Computed values

When a neutral Mg atom on Ga's site in H-passivated GaP(001) with a 2×2 reconstruction (one H on each dimer, 1.18 nm² cell) is calculated with RPBE//r2SCAN+rVV10 (remark: r2SCAN+rVV10 missed its lab check), the segregation energy from the tenth atomic layer to the second atomic layer (negative if favourable) is -0.47 eV, the segregation energy from the tenth atomic layer to the fourth atomic layer (negative if favourable) is -0.42 eV, the segregation energy from the tenth atomic layer to the sixth atomic layer (negative if favourable) is -0.02 eV and the segregation energy from the tenth atomic layer to the eighth atomic layer (negative if favourable) is -0.07 eV.